1. monoclinic Ni2Pt (space group C2/m): r2SCAN calculated Eg (with SOC) 0.00 eV
2. tetragonal TiAgIn2 (space group P4/mmm): r2SCAN number of 3d electrons per titanium atom in filled states 3.0, occupied Ti 3d band centre relative to EF -1.21 eV, number of 4d electrons per silver atom in filled states 9.7, occupied Ag 4d band centre relative to EF -5.25 eV, number of 5s electrons per indium atom in filled states 1.2, occupied In 5s band centre relative to EF -5.99 eV
3. tetragonal CrNi12Zn3 (space group P4/mmm): r2SCAN number of 3d electrons per chromium atom in filled states 5.1, occupied Cr 3d band centre relative to EF -2.59 eV, number of 3d electrons per nickel atom in filled states 8.9, occupied Ni 3d band centre relative to EF -1.98 eV, number of 3d electrons per zinc atom in filled states 10, occupied Zn 3d band centre relative to EF -7.26 eV
4. MgCd2ZnSe4 (space group I-4): r2SCAN+rVV10 compression modulus 56 GPa
5. monoclinic TiH2Se2 (space group C2/m): r2SCAN+rVV10 optical absorption per unit volume of a small spherical particle in water between 400 and 700 nm 17 μm²/μm³, optical absorption per unit volume of a small spherical particle in water between 700 and 1350 nm 3.9 μm²/μm³
6. monoclinic MnAuSe4 (space group P2/m): r2SCAN calculated Eg (insulating spin channel) 0.28 eV
7. monoclinic Ag8Ga3 (space group C2/m): r2SCAN number of 4d electrons per silver atom in filled states 9.8, occupied Ag 4d band centre relative to EF -5.16 eV, number of 4s electrons per gallium atom in filled states 1.4, occupied Ga 4s band centre relative to EF -6.63 eV, number of 4p electrons per gallium atom in filled states 2.6, occupied Ga 4p band centre relative to EF -3.59 eV
8. monoclinic BaAgAuGeSe4 (space group C2): r2SCAN+rVV10 effective mass of electrons 0.53 m0
9. Ca6As2PI3 (space group C2/m): r2SCAN + spin-orbit coupling r²SCAN energy gap with spin-orbit interaction 1.78 eV
10. Ba3Rh3Sn (space group Cmcm): r2SCAN ε″ (interband, 0.5 eV) 37, ε″ (interband, 0.75 eV) 31, ε″ (interband, 1 eV) 22, ε″ (interband, 1.25 eV) 21, ε″ (interband, 1.5 eV) 22, ε″ (interband, 2 eV) 16
11. orthorhombic Ag2CuF5 (space group Pbam): r2SCAN+U number of 4d electrons per silver atom in filled states 9.6, occupied Ag 4d band centre relative to EF -1.55 eV, number of 3d electrons per copper atom in filled states 9.1, occupied Cu 3d band centre relative to EF -3.47 eV, number of 2p electrons per fluorine atom in filled states 5.7, occupied F 2p band centre relative to EF -3.59 eV
12. trigonal Sr3Mg2Cu2Sb4 (space group P-3m1): r2SCAN+rVV10 shifted to the HSE06 gap calculated E_onset − Eg 0.95 eV, E_onset (direct absorption, α = 10/μm) 2.42 eV, α_direct at λ = 589 nm 6.5 per μm, ideal solar conversion efficiency of a 0.5 micron thick PV cell without phonon-assisted absorption 9.2 %